| crystal | symmetry | case | theory | remark | result |
|---|---|---|---|---|---|
| Fe5Co2Ni | No. 6 | neutral vacant Fe site (next to 6 Fe and 2 Ni), 32-atom supercell | r2SCAN | - | average nearest-neighbor outward relaxation at the defect site -0.088 Å; greatest distance moved by any host atom 0.160 Å |
| Ni5Sn | Cmmm | (100) surface, 5.5 Å film | PBEsol | - | electron work function 4.85 eV |
| V4Ru3Co(110) surface | No. 123 | 6.3 Å thick | PBEsol | - | density of states within about 0.2 eV of the Fermi energy 1.038 states/eV per atom; spin polarization near the Fermi level 9.22 %; maximum local spin moment 1.012 μ_B |
| PdCu5Zn6(010) surface | No. 65 | 11.4 Å thick | r2SCAN | - | mean nearest-neighbour distance 2.544 Å; film thickness (nucleus to nucleus) 9.721 Å; minimum nearest-neighbour distance 2.497 Å |
| SrHgPb(11-20) surface | No. 186 | 7.5 Å thick | PBEsol | doubtful: this method may have relaxed the cell to another structure than the given one | electron work function 3.69 eV |
| YScGa(100) surface | No. 62 | 7.6 Å thick | PBEsol | - | surface energy γ 1.45 J/m2 |
| MgV4GaC2 | No. 187 | neutral Ga-on-Mg antisite, 32-atom supercell | r2SCAN+SOC | - | density of states within about 0.4 eV of the Fermi energy 0.580 states/eV per atom |
| LaPdGa | No. 189 | - | PET-OMat-S (machine-learned potential) | - | elastic stiffness constant C44 33.94 GPa; Poisson's ratio νH in the Hill approximation 0.365; longitudinal sound speed in the polycrystalline material 3.570 km s⁻¹; transverse sound velocity vt of the polycrystalline aggregate 1.645 km s⁻¹; ΘD (elastic) 196.5 K |
| Al7P4As2Sb | No. 160 | neutral vacant P site (site 3 of 4), 56-atom supercell | HSE06 | doubtful | total spin moment per cell 0.500 μ_B; maximum local spin moment 0.064 μ_B |
| Co4Cu | P-6m2 | Ag substituting for Cu, 12.5% Ag | PBEsol | - | density of states within about 0.4 eV of the Fermi energy 0.946 states/eV per atom; spin polarization near the Fermi level -49.28 %; total spin moment per cell 49.92 μ_B; maximum local spin moment 1.619 μ_B |
| EuPdGe3(100) surface | No. 107 | 4.4 Å thick | HSE06 | - | net spin moment 1.49 μB/atom |
| In5NAs3Sb | R3m | (11-20) surface, 4.2 Å film | PBEsol | - | calculated smallest valence-to-conduction band gap at the same k-point 1.453 eV |
| NiF3(11-20) surface | No. 148 | 7.2 Å thick | HISS | - | CBM depth below vacuum 8.38 eV |
| Ta4AlC3 MAX phase | - | F replacing C (site 2 of 2), 16.7% F doping | PBEsol | - | density of states within about 0.4 eV of the Fermi energy 0.418 states/eV per atom |
| NiPSe3 | No. 12 | two-dimensional (2D) nanosheet, 1-layer slab | r2SCAN+rVV10 | not the ground state | formation energy -0.21 eV/atom |
| CaAsSe3 | No. 1 | S replacing As (site 1 of 2), 1 in every 6 substituted | DD-r2SCANH | doubtful | calculated largest spacing between adjacent energy levels near the Fermi level 0.582 eV |
| LaIr3Zn2 | P6/mmm | neutral Ir vacancy, 36-atom cell | PBEsol | - | density of states within about 0.4 eV of the Fermi energy 0.767 states/eV per atom |
| MgHgZn4Te6 | No. 156 | - | PBEsol | - | bulk modulus K 45 GPa |
| Fe3Ir | No. 166 | neutral vacant Fe site, 32-atom supercell | OFR2 | - | density of states within about 0.4 eV of the Fermi energy 0.759 states/eV per atom; spin polarization near the Fermi level -14.75 %; total spin moment per cell 69.74 μ_B; maximum local spin moment 2.896 μ_B |
| TiPd4Ni3Ge4 | P-42m | - | HSE06 | doubtful: it includes the strain energy of another functional's geometry | formation energy -0.46 eV/atom |
| Sr3In2P4(001) surface | No. 58 | 6.4 Å thick | PBEsol | - | surface energy γ 0.92 J/m2 |
| Ag2Cu2In(10-11) surface | No. 166 | 7.5 Å thick | PBEsol | - | electron work function 4.16 eV |
| AsP3 | - | Se replacing As in a sheet, 1 in every 12 substituted | HSE12s | - | calculated largest spacing between adjacent energy levels near the Fermi level 1.495 eV; calculated HOMO-LUMO gap 1.495 eV; total spin moment per cell 1 μ_B; maximum local spin moment 0.383 μ_B |
| VWMoPd | No. 107 | - | r2SCAN | - | formation energy -0.04 eV/atom |